First-principles data

At the r2SCAN level, an Ir_Pt center in Rh2Pt (P-3m1) (on 1 of 9 sublattice sites) shows a DOS within ~0.4 eV of EF of 1.462 states/eV per atom.
At the rVV10 level, an isolated sheet of ordered W0.5Mo0.5SeTe (Cm) (layer count 3) (remark: doubtful) shows an ionisation energy of 4.89 eV.
According to PBEsol+D3(BJ), a neutral Rb_i center in Rb2Te5 (C2/m) (supercell of 28 atoms) has a theoretical energy gap between occupied and unoccupied states of 0.000 eV.
According to mBEEF, Hf2Pt2InSb(110) (I-42d) (4.5 Å thick layer) (remark: doubtful: it includes the strain energy of another functional's geometry) has a γ_surf of 1.68 J/m2.
When bulk PbO2 (β, P42/mnm) is measured, the optical gap is 1.7 eV. At the HSE06 level, PbO2(010) (Pnnm) (12.5 Å thick layer) shows a theoretical band-gap energy of 0.90 eV.
According to PBEsol, Sc2RhZn (Fm-3m) (remark: without LO-TO splitting) has an ω_max(Γ) of 247 cm⁻¹.
At the MACE-MPA-0 (machine-learned potential) level, Ti6MoCo5 (Immm) shows a minimum optical phonon frequency ω_min at the Γ point (imaginary modes negative) of 111.8 cm⁻¹.
At the HSE06 level, a film with its surfaces parallel to the (100) planes of BaAg2GaGe (~9 Å thick, indexed on the ordered crystal's axes, outermost Ag replaced by Zn) shows a work function Φ of 3.44 eV.
According to r2SCAN, a neutral H interstitial in Sc5In2AlN8 (P2/m) (32-atom cell) has a displacement d_max of the most displaced host atom of 0.248 Å.
According to HSE06+D3, an isolated sheet of Sb6STe8 (Cm) (1-layer) (remark: doubtful) has a conduction band minimum below the vacuum level of 4.27 eV.
At the PBEsol level, S substituting for O in CeZnPO (R-3m) (1 in 8) shows a unit-cell edge length a of 3.979 Å, a cell length c of 30.63 Å, an average bond length at the dopant site (4 nearest neighbors) of 2.589 Å and a ΔV/V (per-atom volumes) of 3.036 %.
At the DSH level, ordered Mg0.5Hg0.25Zn0.25Te (P-4m2) shows a theoretical largest spacing between adjacent energy levels near the Fermi level of 2.243 eV and a theoretical energy gap between occupied and unoccupied states of 2.243 eV.